formula	space group	method	result	experiment
zirconium digermanide	Fddd	r2SCAN	ρ 7.239 g/cm^3; average nearest-neighbor distance 2.733 Å; unit-cell edge length a 5.264 Å; length of lattice vector b 8.993 Å; c-axis length 9.167 Å; mean Zr-site bond distance (CN = 14) 3.075 Å	-
Hf$_4$GeC$_3$	Pm-3m	r2SCAN	ρ 11.95 g/cm^3; average nearest-neighbor distance 2.427 Å; unit-cell edge length a 4.854 Å; avg. distance from C to its 6 NNs 2.427 Å; avg. distance from Ge to its 6 NNs 2.427 Å	-
PbCd$_3$S$_4$	I-42m	r2SCAN	ρ 5.046 g/cm^3; average nearest-neighbor distance 2.586 Å; unit-cell edge length a 6.077 Å; c-axis length 11.99 Å; avg. distance from S to its 4 NNs 2.625 Å	-
Mn$_2$FeNi	Pmm2	PBEsol	ρ 9.182 g/cm^3; average nearest-neighbor distance 2.398 Å; avg. distance from Fe to its 12 NNs 2.427 Å; avg. distance from Ni to its 12 NNs 2.429 Å	-
lutetium arsenate	I4$_1$/a	r2SCAN	ρ 7.756 g/cm^3; average nearest-neighbor distance 1.796 Å; unit-cell edge length a 4.935 Å; c-axis length 11.04 Å; mean As-site bond distance (CN = 4) 1.699 Å	-
Mg$_2$TaIn	P4/mmm	r2SCAN	ρ 7.357 g/cm^3; average nearest-neighbor distance 2.986 Å; unit-cell edge length a 4.223 Å; c-axis length 4.358 Å; mean Ta-site bond distance (CN = 12) 3.018 Å	-
Pb$_2$SnGeP$_4$	I-4	r2SCAN	ρ 5.879 g/cm^3; average nearest-neighbor distance 2.504 Å; unit-cell edge length a 6.859 Å; c-axis length 8.762 Å; mean Pb-site bond distance (CN = 4) 2.940 Å	-
tantalum monosulfide	P6$_3$/mmc	PBEsol	ρ 11.83 g/cm^3; average nearest-neighbor distance 2.496 Å; unit-cell edge length a 3.220 Å; c-axis length 6.660 Å; mean Ta-site bond distance (CN = 6) 2.496 Å	TaS (phase not stated): density = 9.2 g/cm³
Ag$_2$GaBSe$_4$	I-4	r2SCAN	ρ 5.785 g/cm^3; average nearest-neighbor distance 2.267 Å; unit-cell edge length a 5.883 Å; c-axis length 10.15 Å; mean Ga-site bond distance (CN = 4) 2.430 Å	-
Ti2ZrC	P63/mmc	r2SCAN	ρ 5.287 g/cm^3; average nearest-neighbor distance 2.356 Å; unit-cell edge length a 3.066 Å; c-axis length 15.35 Å; mean Zr-site bond distance (CN = 12) 3.136 Å	-
ScTeH	P-6m2	r2SCAN	ρ 5.732 g/cm^3; average nearest-neighbor distance 2.454 Å; unit-cell edge length a 3.800 Å; c-axis length 4.021 Å; mean Te-site bond distance (CN = 12) 2.976 Å	-
Mg$_5$S$_3$SeTe	R3m	r2SCAN	ρ 2.775 g/cm^3; average nearest-neighbor distance 2.501 Å; unit-cell edge length a 4.149 Å; c-axis length 51.09 Å; mean Mg-site bond distance (CN = 4) 2.550 Å	-
Hf$_3$ZrPb$_8$	Cm	PBEsol	ρ 12.91 g/cm^3; average nearest-neighbor distance 3.074 Å; unit-cell edge length a 8.537 Å; length of lattice vector b 8.785 Å; c-axis length 8.121 Å; conventional unit-cell parameter β 105.2 °	-
Pt$_3$CdO$_6$	Cmmm	r2SCAN	ρ 11.23 g/cm^3; average nearest-neighbor distance 2.031 Å; unit-cell edge length a 7.224 Å; length of lattice vector b 10.20 Å; c-axis length 3.188 Å; mean Cd-site bond distance (CN = 8) 2.400 Å	-
Ag$_4$Cu$_4$Bi$_3$Sb	P-43m	r2SCAN	ρ 9.635 g/cm^3; average nearest-neighbor distance 2.692 Å; unit-cell edge length a 6.276 Å; avg. distance from Sb to its 4 NNs 2.641 Å; avg. distance from Bi to its 4 NNs 2.744 Å	-
BeCu$_2$GeSe$_4$	I-42m	r2SCAN	ρ 5.363 g/cm^3; average nearest-neighbor distance 2.319 Å; unit-cell edge length a 5.382 Å; c-axis length 11.22 Å; avg. distance from Se to its 4 NNs 2.365 Å	-
Sc$_2$PbS$_4$	R-3m	r2SCAN+D3(BJ)	ρ 3.954 g/cm^3; average nearest-neighbor distance 2.541 Å; unit-cell edge length a 3.786 Å; mean Pb-site bond distance (CN = 6) 2.675 Å	Sc2PbS4 (orthorhombic): density = 4.711 g/cm³ (X-ray density)
Be2CuInS4	I-42m	r2SCAN	ρ 3.826 g/cm^3; average nearest-neighbor distance 2.206 Å; unit-cell edge length a 5.143 Å; c-axis length 10.65 Å; mean In-site bond distance (CN = 4) 2.451 Å	-
BaSnSSe	Pmm2	HSE06	ρ 4.783 g/cm^3; average nearest-neighbor distance 2.897 Å; unit-cell edge length a 4.334 Å; length of lattice vector b 6.124 Å; c-axis length 4.802 Å; mean Ba-site bond distance (CN = 6) 3.201 Å	-
Cu3AuN	Pm-3m	r2SCAN	ρ 11.13 g/cm^3; average nearest-neighbor distance 2.119 Å; unit-cell edge length a 3.913 Å; mean Cu-site bond distance (CN = 2) 1.957 Å	-
Na$_2$CdSiS$_2$Se$_2$	Fmm2	r2SCAN	ρ 3.253 g/cm^3; average nearest-neighbor distance 2.378 Å; unit-cell edge length a 7.880 Å; length of lattice vector b 8.118 Å; c-axis length 13.04 Å; mean Cd-site bond distance (CN = 4) 2.637 Å	-
LaYSc$_2$Au$_4$In$_4$	C2/m	r2SCAN	ρ 9.525 g/cm^3; average nearest-neighbor distance 2.869 Å; unit-cell edge length a 16.47 Å; length of lattice vector b 4.676 Å; c-axis length 8.152 Å; conventional unit-cell parameter β 119.6 °	-
Rb2TiBr2Cl4	I4/mmm	r2SCAN	ρ 3.244 g/cm^3; average nearest-neighbor distance 2.667 Å; unit-cell edge length a 7.216 Å; c-axis length 10.23 Å; average Br nearest-neighbor distance 2.531 Å; average Cl nearest-neighbor distance 2.345 Å	-
HfTaAg	P4/nmm	r2SCAN	ρ 13.74 g/cm^3; average nearest-neighbor distance 2.863 Å; unit-cell edge length a 3.414 Å; c-axis length 9.686 Å; mean Hf-site bond distance (CN = 14) 3.107 Å	-